MACE-MPA-0 (machine-learned potential) run on Al1 Ga2 In1 O6 [R3] finished: Voigt–Reuss–Hill shear modulus = 84.91 GPa, Young's modulus E in the Hill approximation = 220.7 GPa, stiffness matrix element C11 = 334.8 GPa, stiffness matrix element C12 = 148.6 GPa, stiffness matrix element C13 = 103.7 GPa, stiffness matrix element C33 = 284.6 GPa
PET-MAD-S 1.6 (machine-learned potential) run on Ag1 Au3 Ir1 Pt1 [P4mm] finished: Voigt–Reuss–Hill shear modulus = 32.81 GPa, Young's modulus E in the Hill approximation = 91.57 GPa, stiffness matrix element C11 = 229.5 GPa, stiffness matrix element C12 = 98.25 GPa, stiffness matrix element C13 = 122.5 GPa, stiffness matrix element C33 = 172.3 GPa
GGA-PBE run on beta-Sn₃N₄ (remark: doubtful) finished: Voigt–Reuss–Hill shear modulus = 33.24 GPa, Young's modulus E in the Hill approximation = 90.21 GPa, stiffness matrix element C11 = 137.6 GPa, stiffness matrix element C12 = 94.96 GPa, stiffness matrix element C13 = 62.81 GPa, stiffness matrix element C33 = 239.4 GPa; vs lab value: Sn3N4 (γ, spinel, Fd-3m): shear modulus = 64 GPa (nanoindentation)
MACE-MPA-0 (machine-learned potential) run on FeCo2Pt [Pmmm] finished: Voigt–Reuss–Hill shear modulus = 73.55 GPa, Young's modulus E in the Hill approximation = 195.3 GPa, Poisson's ratio νH in the Hill approximation = 0.328, longitudinal wave velocity of the polycrystalline aggregate = 4.861 km/s, transverse sound velocity vt of the polycrystalline aggregate = 2.460 km/s, Debye temperature from elastic wave velocities = 352.9 K
SevenNet-0 (machine-learned potential) run on Mg3 O5 Zn2 [C2/m] finished: Voigt–Reuss–Hill shear modulus = 76.68 GPa, Young's modulus E in the Hill approximation = 197.3 GPa, Poisson's ratio νH in the Hill approximation = 0.287, longitudinal wave velocity of the polycrystalline aggregate = 7.324 km/s, transverse sound velocity vt of the polycrystalline aggregate = 4.004 km/s, Debye temperature from elastic wave velocities = 620.1 K
PET-OMat-S (machine-learned potential) run on Ge1 Mg1 N4 Si1 Zn1 [P1] finished: Voigt–Reuss–Hill shear modulus = 99.50 GPa, Young's modulus E in the Hill approximation = 248.8 GPa, highest Γ-point phonon frequency of the simulation cell = 871.3 cm^-1, E_mix (ref. Zn₂GeSiN₄ and Mg₂GeSiN₄, both P21) = -3.282 meV/atom, Poisson's ratio νH in the Hill approximation = 0.250, longitudinal wave velocity of the polycrystalline aggregate = 8.119 km/s
PET-MAD-S 1.6 (machine-learned potential) run on As2 P4 Zn3 [P4̄3m] finished: Voigt–Reuss–Hill shear modulus = 21.17 GPa, Young's modulus E in the Hill approximation = 57.76 GPa, stiffness matrix element C11 = 104.0 GPa, stiffness matrix element C12 = 54.28 GPa, stiffness matrix element C44 = 19.01 GPa, highest Γ-point phonon frequency of the simulation cell = 328.8 cm^-1
MACE-MPA-0 (machine-learned potential) run on Ga1 In1 O6 Sc2 [R3] finished: Voigt–Reuss–Hill shear modulus = 72.60 GPa, Young's modulus E in the Hill approximation = 190.2 GPa, highest Γ-point phonon frequency of the simulation cell = 617.2 cm^-1, E_mix (ref. ScInO₃ and ScGaO₃, both R3c) = 11.05 meV/atom, Poisson's ratio νH in the Hill approximation = 0.309, longitudinal wave velocity of the polycrystalline aggregate = 7.109 km/s
PET-OMat-S (machine-learned potential) run on Mo1 Si4 W1 [Cmme] finished: Voigt–Reuss–Hill shear modulus = 159.2 GPa, Young's modulus E in the Hill approximation = 380.8 GPa
PET-OMAD-S+D3(BJ) (machine-learned potential) run on Ag1 As1 K2 [Cmcm] finished: Voigt–Reuss–Hill shear modulus = 16.02 GPa, Young's modulus E in the Hill approximation = 39.91 GPa, Poisson's ratio νH in the Hill approximation = 0.246, longitudinal wave velocity of the polycrystalline aggregate = 3.419 km/s, transverse sound velocity vt of the polycrystalline aggregate = 1.984 km/s, Debye temperature from elastic wave velocities = 219.5 K
MACE-MPA-0+D3(BJ) (machine-learned potential) run on S4 Se2 Sn3 [P3̄m1] finished: Voigt–Reuss–Hill shear modulus = 21.54 GPa, Young's modulus E in the Hill approximation = 53.81 GPa, stiffness matrix element C11 = 118.9 GPa, stiffness matrix element C12 = 40.17 GPa, stiffness matrix element C13 = 10.51 GPa, stiffness matrix element C33 = 33.59 GPa
MACE-MPA-0 (machine-learned potential) run on Zn2CdSSe2 [P1] finished: Voigt–Reuss–Hill shear modulus = 21.63 GPa, Young's modulus E in the Hill approximation = 57.10 GPa, highest Γ-point phonon frequency of the simulation cell = 270.6 cm^-1, E_mix (ref. Cd₃SSe₂ and Zn₃SSe₂, both R3) = 10.06 meV/atom, Poisson's ratio νH in the Hill approximation = 0.320, longitudinal wave velocity of the polycrystalline aggregate = 4.085 km/s
GFN1-xTB (tight binding) run on Cd1 Ga2 O4 [R3m] finished: Voigt–Reuss–Hill shear modulus = 11.24 GPa, Young's modulus E in the Hill approximation = 31.41 GPa, stiffness matrix element C11 = 111.8 GPa, stiffness matrix element C12 = 75.61 GPa, stiffness matrix element C13 = 26.30 GPa, stiffness matrix element C33 = 48.94 GPa
MACE-MPA-0 (machine-learned potential) run on InGaAlAs3 [P3m1] finished: Voigt–Reuss–Hill shear modulus = 27.18 GPa, Young's modulus E in the Hill approximation = 70.97 GPa, stiffness matrix element C11 = 98.79 GPa, stiffness matrix element C12 = 48.62 GPa, stiffness matrix element C13 = 31.78 GPa, stiffness matrix element C33 = 126.0 GPa
PET-MAD-S 1.6 (machine-learned potential) run on Al1 Ga4 P8 Sc3 [Fmm2] finished: Voigt–Reuss–Hill shear modulus = 23.09 GPa, Young's modulus E in the Hill approximation = 62.87 GPa, highest Γ-point phonon frequency of the simulation cell = 420.5 cm^-1, E_mix (ref. GaAlP₂ and GaScP₂, both P4̄m2) = 15.14 meV/atom, Poisson's ratio νH in the Hill approximation = 0.361, longitudinal wave velocity of the polycrystalline aggregate = 5.777 km/s
GFN1-xTB (tight binding) run on ZB GaAs finished: Voigt–Reuss–Hill shear modulus = 23.42 GPa, Young's modulus E in the Hill approximation = 61.71 GPa, stiffness matrix element C11 = 80.93 GPa, stiffness matrix element C12 = 44.06 GPa, stiffness matrix element C44 = 27.48 GPa, Poisson's ratio νH in the Hill approximation = 0.318; vs lab value: shear modulus = 46.6 GPa, Young's modulus = 119 GPa (single crystal), C11 = 118.8 GPa (zinc blende), C12 = 53.4 GPa (cubic, 298 K), C44 = 59 GPa (cubic, single crystal, 298 K, adiabatic), Poisson's ratio = 0.24
SevenNet-0 (machine-learned potential) run on Ti3W3Al2C4 [P-3m1] finished: Voigt–Reuss–Hill shear modulus = 42.74 GPa, Young's modulus E in the Hill approximation = 118.6 GPa, stiffness matrix element C11 = 260.6 GPa, stiffness matrix element C12 = 146.6 GPa, stiffness matrix element C13 = 138.1 GPa, stiffness matrix element C33 = 227.0 GPa
PET-MAD-S 1.6 (machine-learned potential) run on C4 Hf2 Nb1 Ti1 [C2/m] finished: Voigt–Reuss–Hill shear modulus = 178.3 GPa, Young's modulus E in the Hill approximation = 429.3 GPa, Poisson's ratio νH in the Hill approximation = 0.204, longitudinal wave velocity of the polycrystalline aggregate = 6.991 km/s, transverse sound velocity vt of the polycrystalline aggregate = 4.263 km/s, Debye temperature from elastic wave velocities = 620.1 K
PET-MAD-S 1.6 (machine-learned potential) run on Cd1 Hg1 Pb1 Se6 Zn3 [Cm] finished: Voigt–Reuss–Hill shear modulus = 17.61 GPa, Young's modulus E in the Hill approximation = 46.46 GPa, highest Γ-point phonon frequency of the simulation cell = 226.0 cm^-1, Poisson's ratio νH in the Hill approximation = 0.319, longitudinal wave velocity of the polycrystalline aggregate = 3.245 km/s, transverse sound velocity vt of the polycrystalline aggregate = 1.673 km/s
r²SCAN run on La2YH6F3 [R-3m] finished: Voigt–Reuss–Hill shear modulus = 26.49 GPa, Young's modulus E in the Hill approximation = 69.60 GPa, highest Γ-point phonon frequency of the simulation cell = 1294 cm^-1, E_mix (ref. LaH₂F and YH₂F, both P6/mmm) = 6.021 meV/atom
EAM (force field) run on CuNi3Al4 [Im-3m] finished: Voigt–Reuss–Hill shear modulus = 20.64 GPa, Young's modulus E in the Hill approximation = 56.84 GPa, highest Γ-point phonon frequency of the simulation cell = 327.9 cm^-1, E_mix (ref. NiAl and CuAl, both Pm3̄m) = 1.750 meV/atom
PET-OMAD-S (machine-learned potential) run on Al7 As1 In1 Sb7 [Cm] finished: Voigt–Reuss–Hill shear modulus = 27.79 GPa, Young's modulus E in the Hill approximation = 70.52 GPa, highest Γ-point phonon frequency of the simulation cell = 331.5 cm^-1, E_mix (ref. In₈Sb₇As and Al₈Sb₇As, both Fmm2) = 2.937 meV/atom, Poisson's ratio νH in the Hill approximation = 0.269, empirically predicted hardness HV = 4.196 GPa
GGA-PBE run on Zn2SnSiO6 [Cm] finished: Voigt–Reuss–Hill shear modulus = 36.86 GPa, Young's modulus E in the Hill approximation = 95.69 GPa, highest Γ-point phonon frequency of the simulation cell = 765.9 cm^-1, E_mix (ref. ZnSnO₃ and ZnSiO₃, both C2/m) = 68.64 meV/atom, Poisson's ratio νH in the Hill approximation = 0.298, longitudinal wave velocity of the polycrystalline aggregate = 5.061 km/s
GGA-PBEsol run on In4 P1 Sb3 [Pmm2] (remark: doubtful) finished: Voigt–Reuss–Hill shear modulus = 22.40 GPa, Young's modulus E in the Hill approximation = 58.00 GPa, Poisson's ratio νH in the Hill approximation = 0.295, empirically predicted hardness HV = 3.382 GPa, longitudinal wave velocity of the polycrystalline aggregate = 3.731 km/s, transverse sound velocity vt of the polycrystalline aggregate = 2.013 km/s
PET-MAD-S 1.6 (machine-learned potential) run on C2 Hf5 N3 [I4/mmm] finished: Voigt–Reuss–Hill shear modulus = 160.4 GPa, Young's modulus E in the Hill approximation = 387.8 GPa, stiffness matrix element C11 = 419.8 GPa, stiffness matrix element C12 = 175.7 GPa, stiffness matrix element C13 = 74.24 GPa, stiffness matrix element C33 = 511.6 GPa
rVV10 run on Ge2 Sb1 Sc1 Te5 [P3m1] finished: Voigt–Reuss–Hill shear modulus = 21.04 GPa, Young's modulus E in the Hill approximation = 53.96 GPa, stiffness matrix element C11 = 76.75 GPa, stiffness matrix element C12 = 22.80 GPa
r²SCAN run on Ge1 Si4 Sn3 [P4̄3m] finished: Voigt–Reuss–Hill shear modulus = 46.03 GPa, Young's modulus E in the Hill approximation = 112.5 GPa, E_mix (ref. SiSn and SiGe, both F4̄3m) = 27.30 meV/atom, Poisson's ratio νH in the Hill approximation = 0.222, empirically predicted hardness HV = 6.950 GPa, longitudinal wave velocity of the polycrystalline aggregate = 5.426 km/s
PET-MAD-S 1.6 (machine-learned potential) run on Ag3 Cu1 [Pm3̄m] finished: Voigt–Reuss–Hill shear modulus = 45.35 GPa, Young's modulus E in the Hill approximation = 117.6 GPa, enthalpy of mixing ΔH_mix with respect to pure Fm3̄m silver and Fm3̄m copper = 88.07 meV/atom, Poisson's ratio νH in the Hill approximation = 0.297, longitudinal wave velocity of the polycrystalline aggregate = 3.948 km/s, transverse sound velocity vt of the polycrystalline aggregate = 2.123 km/s
LDA run on As1 P3 [R3̄m] (remark: doubtful: differences from other cells or methods may come from unequal k-meshes, smearings or other settings) finished: Voigt–Reuss–Hill shear modulus = 53.08 GPa, Young's modulus E in the Hill approximation = 125.2 GPa, stiffness matrix element C11 = 166.2 GPa, stiffness matrix element C12 = 55.95 GPa, stiffness matrix element C13 = 31.56 GPa, stiffness matrix element C33 = 72.94 GPa
SevenNet-0 (machine-learned potential) run on Ca3SnTa4O14 [R-3m] finished: Voigt–Reuss–Hill shear modulus = 85.62 GPa, Young's modulus E in the Hill approximation = 215.8 GPa, highest Γ-point phonon frequency of the simulation cell = 836.2 cm^-1, Poisson's ratio νH in the Hill approximation = 0.260, longitudinal wave velocity of the polycrystalline aggregate = 6.310 km/s, transverse sound velocity vt of the polycrystalline aggregate = 3.591 km/s
GGA-PBE run on K2MgZnF6 [Fm-3m] finished: Voigt–Reuss–Hill shear modulus = 36.36 GPa, Young's modulus E in the Hill approximation = 92.78 GPa, highest Γ-point phonon frequency of the simulation cell = 491.3 cm^-1, E_mix (ref. KMgF₃ and KZnF₃, both Pm3̄m) = 0.883 meV/atom, Poisson's ratio νH in the Hill approximation = 0.276, longitudinal wave velocity of the polycrystalline aggregate = 5.857 km/s
MACE-MPA-0+D3(BJ) (machine-learned potential) run on Ga1 In1 S1 Se1 [R3m] finished: Voigt–Reuss–Hill shear modulus = 19.23 GPa, Young's modulus E in the Hill approximation = 48.34 GPa, stiffness matrix element C11 = 74.00 GPa, stiffness matrix element C12 = 29.12 GPa, stiffness matrix element C13 = 10.92 GPa, stiffness matrix element C33 = 56.23 GPa